Crystal & Space group & Case & Theory & Remark & Result \\
\hline
orthorhombic CrFeMgO$_{4}$(110) surface & Imma & - & r2SCAN+U & - & adsorption energy for H$_{2}$O bound to a cationic metal or metalloid centre -0.54 eV; adsorption energy for CO bound to a cationic metal or metalloid centre -0.24 eV; adsorption energy difference (CO minus H$_{2}$O) at a metal or metalloid cation site 0.30 eV \\
tetragonal Ba$_{3}$Fe$_{2}$O$_{6}$(001) surface & I4/mmm & - & r²SCAN & with the H2O split & adsorption energy for H$_{2}$O bound to a cationic metal or metalloid centre -0.79 eV; adsorption energy difference (H$_{2}$O minus NH$_{3}$) at a metal or metalloid cation site -0.37 eV \\
manganosite (manganese(II) oxide) & - & (100) surface plane, on: cation & r2SCAN+U & - & adsorption energy for H$_{2}$O bound to a cationic metal or metalloid centre -0.53 eV; adsorption energy for NH$_{3}$ bound to a cationic metal or metalloid centre -0.54 eV; adsorption energy difference (H$_{2}$O minus NH$_{3}$) at a metal or metalloid cation site 0.01 eV \\
In3VO6 & Ia-3 & (111) surface, on: cation & r2SCAN+U & with the H2O split & adsorption energy for H$_{2}$O bound to a cationic metal or metalloid centre -1.15 eV; adsorption energy difference (CO minus H$_{2}$O) at a metal or metalloid cation site 0.62 eV \\
orthorhombic Fe$_{2}$O$_{5}$Sr$_{3}$(001) surface & Immm & - & r²SCAN & with the H2O split & adsorption energy for H$_{2}$O bound to a cationic metal or metalloid centre -1.36 eV; adsorption energy difference (H$_{2}$O minus NH$_{3}$) at a metal or metalloid cation site -0.77 eV \\
monoclinic Co$_{2}$O$_{8}$Te$_{3}$(111) surface & C2/c & - & r²SCAN & - & adsorption energy for H$_{2}$O bound to a cationic metal or metalloid centre -0.86 eV; adsorption energy for NH$_{3}$ bound to a cationic metal or metalloid centre -1.13 eV; adsorption energy difference (H$_{2}$O minus NH$_{3}$) at a metal or metalloid cation site 0.27 eV \\
monoclinic Gd$_{2}$Mo$_{4}$O$_{15}$(011) surface & P2$_{1}$/c & on: cation & r2SCAN+U & - & adsorption energy for H$_{2}$O bound to a cationic metal or metalloid centre -1.28 eV; adsorption energy for NH$_{3}$ bound to a cationic metal or metalloid centre -1.30 eV; adsorption energy difference (H$_{2}$O minus NH$_{3}$) at a metal or metalloid cation site 0.02 eV \\
Ba2V3O9 & P21 & (001) surface & r2SCAN+U & - & adsorption energy for H$_{2}$O bound to a cationic metal or metalloid centre -0.87 eV; adsorption energy for NH$_{3}$ bound to a cationic metal or metalloid centre -0.63 eV; adsorption energy difference (H$_{2}$O minus NH$_{3}$) at a metal or metalloid cation site -0.23 eV \\
monoclinic ordered Mg$_{0.25}$Zn$_{0.75}$O(11-1) surface & Cm & - & r²SCAN & with the H2O split & adsorption energy for H$_{2}$O bound to a cationic metal or metalloid centre -1.53 eV; adsorption energy difference (H$_{2}$O minus NH$_{3}$) at a metal or metalloid cation site -0.20 eV \\
rhombohedral O$_{12}$Sc$_{4}$Ti$_{3}$(0001) surface & R-3 & - & r²SCAN & - & adsorption energy for H$_{2}$O bound to a cationic metal or metalloid centre -0.79 eV; adsorption energy for CO bound to a cationic metal or metalloid centre -0.33 eV; adsorption energy difference (CO minus H$_{2}$O) at a metal or metalloid cation site 0.46 eV \\
monoclinic Ba$_{2}$Ir$_{3}$O$_{8}$(100) surface & C2/m & - & r²SCAN & - & adsorption energy for H$_{2}$O bound to a cationic metal or metalloid centre -0.95 eV; adsorption energy for NH$_{3}$ bound to a cationic metal or metalloid centre -0.74 eV; adsorption energy difference (H$_{2}$O minus NH$_{3}$) at a metal or metalloid cation site -0.21 eV \\
orthorhombic CaZrO3 & Pnma & (001) surface & r²SCAN & with the H2O split & adsorption energy for H$_{2}$O bound to a cationic metal or metalloid centre -1.75 eV; adsorption energy difference (CO minus H$_{2}$O) at a metal or metalloid cation site 1.38 eV \\
cubic O$_{4}$TiV$_{2}$(310) surface & Fd-3m & - & r2SCAN+U & with the H2O split & adsorption energy for H$_{2}$O bound to a cationic metal or metalloid centre -2.77 eV; adsorption energy difference (CO minus H$_{2}$O) at a metal or metalloid cation site 0.83 eV \\
tetragonal calcium tungstate(001) surface & I4$_{1}$/a & - & r²SCAN & - & adsorption energy for H$_{2}$O bound to a cationic metal or metalloid centre -0.86 eV; adsorption energy for CO bound to a cationic metal or metalloid centre -0.31 eV; adsorption energy difference (CO minus H$_{2}$O) at a metal or metalloid cation site 0.55 eV \\
triclinic lithium diphosphate(010) surface & P-1 & - & r²SCAN & - & adsorption energy for H$_{2}$O bound to a cationic metal or metalloid centre -0.71 eV; adsorption energy for NH$_{3}$ bound to a cationic metal or metalloid centre -0.70 eV; adsorption energy difference (H$_{2}$O minus NH$_{3}$) at a metal or metalloid cation site -0.01 eV \\
Sr3Sc4O9 & R3 & (01-12) surface & r²SCAN & with the H2O split & adsorption energy for H$_{2}$O bound to a cationic metal or metalloid centre -1.96 eV; adsorption energy difference (CO minus H$_{2}$O) at a metal or metalloid cation site 1.58 eV \\
orthorhombic O$_{4}$ScW(010) surface & Cmmm & - & r2SCAN+U & - & adsorption energy for H$_{2}$O bound to a cationic metal or metalloid centre -1.04 eV; adsorption energy for NH$_{3}$ bound to a cationic metal or metalloid centre -1.13 eV; adsorption energy difference (H$_{2}$O minus NH$_{3}$) at a metal or metalloid cation site 0.09 eV \\
LuO$_{3}$V perovskite(100) surface & - & on: cation & r2SCAN+U & with the H2O split & adsorption energy for H$_{2}$O bound to a cationic metal or metalloid centre -2.31 eV \\
monoclinic HfO$_{4}$V(010) surface & C2/m & - & r2SCAN+U & - & adsorption energy for H$_{2}$O bound to a cationic metal or metalloid centre -1.10 eV; adsorption energy for CO bound to a cationic metal or metalloid centre -0.51 eV; adsorption energy difference (CO minus H$_{2}$O) at a metal or metalloid cation site 0.60 eV \\
triclinic MgMnNiO$_{12}$Ti$_{4}$Zn(010) surface & P1 & - & r2SCAN+U & - & adsorption energy for H$_{2}$O bound to a cationic metal or metalloid centre -1.14 eV; adsorption energy for NH$_{3}$ bound to a cationic metal or metalloid centre -1.34 eV; adsorption energy difference (H$_{2}$O minus NH$_{3}$) at a metal or metalloid cation site 0.20 eV \\
monoclinic O$_{6}$PbTi$_{2}$(10-1) surface & C2/m & - & r²SCAN & with the H2O split & adsorption energy for H$_{2}$O bound to a cationic metal or metalloid centre -1.31 eV; adsorption energy difference (H$_{2}$O minus NH$_{3}$) at a metal or metalloid cation site 0.00 eV \\
monoclinic BiCaLaO$_{6}$Sr(010) surface & Pc & - & r²SCAN & with the H2O split & adsorption energy for H$_{2}$O bound to a cationic metal or metalloid centre -1.97 eV; adsorption energy difference (CO minus H$_{2}$O) at a metal or metalloid cation site 1.63 eV \\
rhombohedral erbium iron borate(10-11) surface & R32 & - & r2SCAN+U & with the H2O split & adsorption energy for H$_{2}$O bound to a cationic metal or metalloid centre -1.38 eV; adsorption energy difference (H$_{2}$O minus NH$_{3}$) at a metal or metalloid cation site 0.18 eV \\
PbSb2O6-type CaSb2O6 & P-31m & (0001) surface & r²SCAN & - & adsorption energy for H$_{2}$O bound to a cationic metal or metalloid centre -1.20 eV; adsorption energy for NH$_{3}$ bound to a cationic metal or metalloid centre -1.09 eV; adsorption energy difference (H$_{2}$O minus NH$_{3}$) at a metal or metalloid cation site -0.12 eV \\
triclinic Fe$_{8}$O$_{9}$(20-3) surface & P-1 & - & r2SCAN+U & - & adsorption energy for H$_{2}$O bound to a cationic metal or metalloid centre -0.93 eV; adsorption energy for NH$_{3}$ bound to a cationic metal or metalloid centre -0.82 eV; adsorption energy difference (H$_{2}$O minus NH$_{3}$) at a metal or metalloid cation site -0.10 eV \\
triclinic Ca$_{5}$Mn$_{3}$O$_{24}$Ti$_{5}$Y$_{3}$(100) surface & P1 & - & r2SCAN+U & with the H2O split & adsorption energy for H$_{2}$O bound to a cationic metal or metalloid centre -1.72 eV; adsorption energy difference (H$_{2}$O minus NH$_{3}$) at a metal or metalloid cation site -0.63 eV \\
GdFeO3-type O$_{3}$VY(121) surface & - & - & r²SCAN & with the H2O split & adsorption energy for H$_{2}$O bound to a cationic metal or metalloid centre -1.85 eV; adsorption energy difference (H$_{2}$O minus NH$_{3}$) at a metal or metalloid cation site -0.50 eV \\
brownmillerite-type In$_{2}$O$_{5}$Sr$_{2}$(010) surface & - & - & r²SCAN & with the H2O split & adsorption energy for H$_{2}$O bound to a cationic metal or metalloid centre -2.44 eV; adsorption energy difference (CO minus H$_{2}$O) at a metal or metalloid cation site 2.09 eV \\
rhombohedral CrInO$_{3}$(01-12) surface & R-3 & on: cation & r²SCAN & with the H2O split & adsorption energy for H$_{2}$O bound to a cationic metal or metalloid centre -1.39 eV; adsorption energy difference (H$_{2}$O minus NH$_{3}$) at a metal or metalloid cation site -0.01 eV \\
trigonal MnO$_{9}$Sr$_{3}$Ti$_{2}$(01-11) surface & P-3m1 & on: cation & r2SCAN+U & with the H2O split & adsorption energy for H$_{2}$O bound to a cationic metal or metalloid centre -1.20 eV; adsorption energy difference (CO minus H$_{2}$O) at a metal or metalloid cation site 0.54 eV \\
Ba3Mn2O8 & R-3m & (0001) surface & r²SCAN & - & adsorption energy for H$_{2}$O bound to a cationic metal or metalloid centre -0.86 eV; adsorption energy for CO bound to a cationic metal or metalloid centre -0.28 eV; adsorption energy difference (CO minus H$_{2}$O) at a metal or metalloid cation site 0.58 eV \\
monoclinic O$_{9}$SnV$_{3}$(010) surface & Cc & - & r2SCAN+U & - & adsorption energy for H$_{2}$O bound to a cationic metal or metalloid centre -1.14 eV; adsorption energy for NH$_{3}$ bound to a cationic metal or metalloid centre -1.59 eV; adsorption energy difference (H$_{2}$O minus NH$_{3}$) at a metal or metalloid cation site 0.45 eV \\